Calculated properties

- Si_1 on Pt(100): transition-state theory on r²SCAN+rVV10 (remark: this method missed its lab check on barriers) rate per path of hopping in the easiest direction (25 °C) 1.7e-14 s⁻¹, rate per path of hopping in the easiest direction (100 °C) 3.9e-09 s⁻¹, rate per path of hopping in the easiest direction (250 °C) 0.0051 s⁻¹, rate per path of hopping in the easiest direction (400 °C) 13 s⁻¹